Computed values

Crystal & Symmetry & System & Functional & Result & experimental value \\
\hline
tantalum(IV) oxide & I4₁/a & - & GGA-PBE & unit-cell parameter a 9.737 Å; unit-cell edge length c 6.015 Å; theoretical density 9.921 g/cm³; nearest-neighbor distance averaged over all atoms 1.982 Å; shortest Ta nearest-neighbor distance 1.964 Å & TaO2 (phase not stated): density = 10 g/cm³ (tetragonal) \\
tantalum niobium vanadium oxide (TaNb₂VO₁₀) & Pm & -1% uniaxial deformation along [100] & GGA-PBEsol & unit-cell parameter a 3.885 Å; lattice constant b 3.777 Å; unit-cell edge length c 12.68 Å; theoretical density 5.156 g/cm³; nearest-neighbor distance averaged over all atoms 1.832 Å; shortest bond length from Ta to its first coordination sphere 1.879 Å & - \\
AlCl₂P₂Sb & P2/m & - & GGA-PBEsol & unit-cell parameter a 4.832 Å; lattice constant b 3.894 Å; unit-cell edge length c 7.129 Å; theoretical density 3.557 g/cm³; nearest-neighbor distance averaged over all atoms 2.378 Å; β (conventional cell) 101.4 deg & - \\
GaTa & Cmmm & - & GGA-PBE & unit-cell parameter a 3.584 Å; lattice constant b 4.424 Å; unit-cell edge length c 4.228 Å; theoretical density 12.42 g/cm³; nearest-neighbor distance averaged over all atoms 2.772 Å & - \\
Fe3Pt2Ni5 & C2/m & - & GGA-PBE & unit-cell parameter a 8.529 Å; lattice constant b 2.633 Å; unit-cell edge length c 11.16 Å; theoretical density 11.49 g/cm³; nearest-neighbor distance averaged over all atoms 2.528 Å; β (conventional cell) 101.0 deg & - \\
Ge₂Si₃Sn & P3m1 & +1% uniaxial deformation along [0001] & GGA-PBE & unit-cell parameter a 4.056 Å; unit-cell edge length c 10.12 Å; theoretical density 4.009 g/cm³; nearest-neighbor distance averaged over all atoms 2.465 Å; shortest bond length from Ge to its first coordination sphere 2.424 Å; first-shell Ge bond distance (max.) 2.579 Å & - \\
Pt3PdGeSi3 & Pm & - & GGA-PBEsol & unit-cell parameter a 5.617 Å; lattice constant b 3.591 Å; unit-cell edge length c 6.017 Å; theoretical density 11.61 g/cm³; nearest-neighbor distance averaged over all atoms 2.441 Å; β (conventional cell) 90.12 deg & - \\
ordered Cd₀.₅Hg₀.₅Te & P3m1 & +1% (0001) biaxial strain & GGA-PBEsol & unit-cell parameter a 4.631 Å; unit-cell edge length c 7.460 Å; theoretical density 6.810 g/cm³; nearest-neighbor distance averaged over all atoms 2.820 Å; shortest bond length from Hg to its first coordination sphere 2.829 Å; first-shell Hg bond distance (max.) 2.830 Å & - \\
ZrTiCu2 & Pmma & - & GGA-PBE & unit-cell parameter a 4.083 Å; lattice constant b 3.077 Å; unit-cell edge length c 10.34 Å; theoretical density 6.807 g/cm³; nearest-neighbor distance averaged over all atoms 2.604 Å & - \\
VW & Cmmm & - & GGA-PBEsol & unit-cell parameter a 3.070 Å; lattice constant b 4.405 Å; unit-cell edge length c 4.258 Å; theoretical density 13.54 g/cm³; nearest-neighbor distance averaged over all atoms 2.625 Å; shortest bond length from W to its first coordination sphere 2.625 Å & - \\
indium scandium oxide (InScO₃) & R3m & - & GGA-PBEsol & unit-cell parameter a 3.424 Å; unit-cell edge length c 18.90 Å; theoretical density 5.393 g/cm³; nearest-neighbor distance averaged over all atoms 2.081 Å & - \\
C₆NbSi₅ & P3m1 & -0.8% (0001) biaxial strain & GGA-PBEsol & unit-cell parameter a 3.091 Å; unit-cell edge length c 15.69 Å; theoretical density 3.905 g/cm³; nearest-neighbor distance averaged over all atoms 1.899 Å; shortest bond length from Si to its first coordination sphere 1.882 Å; first-shell Si bond distance (max.) 1.919 Å & - \\